{"compound": "GaAl7N8", "space_group": "Cm", "system": "Pt_{Ga}, ordered alloy", "method": "r2SCAN meta-GGA", "distance from the Pt atom to its nearest neighbour, N (charge 0) [Å]": 2.11, "displacement of the Pt atom from the lattice site (charge 0) [Å]": 0.05, "distance from the Pt atom to its nearest neighbour, N (charge -1) [Å]": 2.06, "displacement of the Pt atom from the lattice site (charge -1) [Å]": 0.29, "distance from the Pt atom to its nearest neighbour, N (charge -2) [Å]": 2.06, "displacement of the Pt atom from the lattice site (charge -2) [Å]": 0.50}